Computed values

Calculations on gaseous RhH(PF3)4 with PBE0-D3(BJ) yield a shortest Rh-P distance (centre to ligand) of 2.210 Å, a longest Rh-P distance (centre to ligand) of 2.226 Å, a Rh-H distance (centre to ligand) of 1.593 Å, an intrinsic atomic orbital charge on the central Rh of 0.00 e and a Bader charge on the central Rh of -0.19 e.